Computed values

hexagonal Y3Mg3Ir2Al (space group P-62m), 193Ir Mössbauer resonance
functional: r2SCAN meta-GGA
Ir quadrupole splitting: 1.91 mm/s
V_zz at the Ir nucleus: 12.4 ×10²¹ V/m²
EFG asymmetry parameter η at the Ir site: 0.00

tetragonal Ag3Au4In (space group I4/mmm)
functional: r2SCAN meta-GGA
V_zz at the Au nucleus: -5.08 ×10²¹ V/m²
EFG asymmetry parameter η at the Au site: 0.98
abs(C_Q) for Au: 67.2 MHz
highest ν_NQR(Au): 38.6 MHz

orthorhombic LaZn3As3 (space group Pnma), Zn_As, Wyckoff 4c, x = 0.14, y = 0.25, z = 0.57
functional: HSE06 hybrid DFT
transition level ε(+1/0) measured from the VBM: 0.41 eV
transition level ε(+1/0) measured down from the CBM: 0.03 eV

rhombohedral SrIrAl2 (space group R-3m)
functional: r2SCAN meta-GGA
V_zz at the Ir nucleus: 11.9 ×10²¹ V/m²
EFG asymmetry parameter η at the Ir site: 0.00

Cu2O (space group P21/m)
functional: HSE06 + spin-orbit coupling
S (undoped, third-best conducting axis, 300 K): 51 uV/K
S (undoped, third-best conducting axis, 600 K): 51 uV/K
S (undoped, third-best conducting axis, 900 K): 42 uV/K

rhombohedral La2MgNiO6 (space group R-3), Mg_Ni, under the most favorable growth conditions for the defect
functional: r2SCAN with HSE06 band edges
formation energy (E_F = E_g/2): 2.26 eV

CoSb2-type rhodium diphosphide, O_P, Wyckoff position 4e at (0.34, 0.62, 0.13)
functional: DD-RSH-CAM
transition level ε(+1/0) measured from the VBM: 0.19 eV
transition level ε(+1/0) measured down from the CBM: 0.36 eV

trigonal Sr2Ca (space group P-3m1)
functional: r2SCAN meta-GGA
computed energy band gap: 0.0 eV

Cu2In2Te3S (space group C2), Cr on Cu's site
functional: DD-RSH-CAM
transition level ε(+1/0) measured from the VBM: 0.75 eV
transition level ε(+1/0) measured down from the CBM: 0.50 eV

monoclinic Cu2Sc2Ge4O13 (space group P2_1/m)
functional: r2SCAN meta-GGA
r.m.s. amplitude of vibration of germanium parallel to the a axis at 298 K: 0.070 Å
square root of the b-axis mean-square displacement of Ge at 298 K: 0.080 Å
Ge c-axis RMS displacement at 298 K: 0.064 Å
r.m.s. amplitude of vibration of oxygen parallel to the a axis at 298 K: 0.099 Å
square root of the b-axis mean-square displacement of O at 298 K: 0.112 Å
O c-axis RMS displacement at 298 K: 0.080 Å

trigonal Bi4As2S3 (space group P-3m1)
functional: HSE06 + spin-orbit coupling
Seebeck coefficient S of the undoped material at 900 K: 30 uV/K

orthorhombic Hf4MnN2 (space group Cmcm)
functional: r2SCAN + spin-orbit coupling
anisotropy constant K: 0.43 MJ/m³
magnetocrystalline anisotropy energy: 0.28 meV per magnetic atom

CdBe4Te5 (space group I-4m2)
functional: r2SCAN + spin-orbit coupling
thermoelectric power of the undoped crystal parallel to the a axis at 900 K: -108 uV/K

β-manganese dioxide, absolute temperature 300 K
functional: r2SCAN+U
median mean free path (MFP) of heat-conducting phonons: 72 nm

cubic FeRuAlSi (space group F-43m)
functional: r2SCAN + spin-orbit coupling
anisotropy constant K: 0.040 MJ/m³
magnetocrystalline anisotropy energy: 0.012 meV per magnetic atom

rhombohedral NiIr3Sb12 (space group R-3), 193Ir Mössbauer resonance
functional: r2SCAN+rVV10
Ir quadrupole splitting: -0.58 mm/s
V_zz at the Ir nucleus: -3.73 ×10²¹ V/m²
EFG asymmetry parameter η at the Ir site: 0.12

rutile titania (space group P4_2/mnm), B_i
functional: HSE06 hybrid DFT
transition level ε(+3/+2) measured from the VBM: 3.24 eV
transition level ε(+3/+2) measured down from the CBM: 0.16 eV

trigonal Ag2Cr2TiS6 (space group P-31m)
functional: r2SCAN + spin-orbit coupling
local orbital moment on Cr for spin quantisation along the c axis: -0.018 μB
m_orb(Cr) for M ∥ [1 −1 0]: -0.019 μB

RhCuAuIn (space group Pmmm), 197Au Mössbauer spectrum
functional: r2SCAN meta-GGA
Au quadrupole splitting: 2.45 mm/s
V_zz at the Au nucleus: 22.5 ×10²¹ V/m²
EFG asymmetry parameter η at the Au site: 0.41

Rb3AgMg2Cl9 (space group P-3m1)
functional: HSE06 hybrid DFT
largest absolute integrated magnetization in any Ag atomic sphere: 0.42 μB

triclinic BaAg2GeSe3S (space group P1)
functional: r2SCAN+rVV10
r.m.s. amplitude of vibration of sulfur parallel to the a axis at 298 K: 0.103 Å
square root of the b-axis mean-square displacement of S at 298 K: 0.126 Å
S c-axis RMS displacement at 298 K: 0.118 Å

orthorhombic NiPdAu (space group Cmcm)
functional: r2SCAN + spin-orbit coupling
anisotropy constant K: 0.22 MJ/m³
magnetocrystalline anisotropy energy: 0.059 meV per magnetic atom
magnetocrystalline anisotropy field μ₀H_A: 2.0 T
magnetic hardness parameter κ: 1.96
upper bound on (BH)_max: 14 kJ/m³

VCr2Ir5 (space group Immm)
functional: r2SCAN meta-GGA
EFG asymmetry parameter η at the V site: 0.18
abs(C_Q) for V: 0.374 MHz
highest ν_NQR(V): 0.080 MHz

tetragonal Cu2AuAsS4 (space group I-42m)
functional: r2SCAN meta-GGA
abs(C_Q) for Au: 165 MHz
highest ν_NQR(Au): 82.4 MHz